First-principles data

1. Mo3WS8 [Pmm2], -1.6% biaxial strain in the (010) plane: PBE+D3(BJ) d_max from Mo to its first coordination shell 2.395 Å, ε⊥ (normal to the (010) plane) 0.544 %
2. WMoO4 [Cm], at 2 GPa: PBE+D3(BJ) d_max from Mo to its first coordination shell 2.056 Å, volumetric strain -3.077 %
3. WMoMnB2 [Cmmm, No. 65], under biaxial strain of -2.25% in the (001) plane: DFT (PBEsol) d_max from Mo to its first coordination shell 2.323 Å, ε⊥ (normal to the (001) plane) 2.084 %
4. TaMoAs2I2 [Cm, No. 8], under uniaxial strain of +2% in the [010] direction: PBE+D3(BJ) d_max from Mo to its first coordination shell 2.783 Å, average strain perpendicular to the loading direction -0.368 %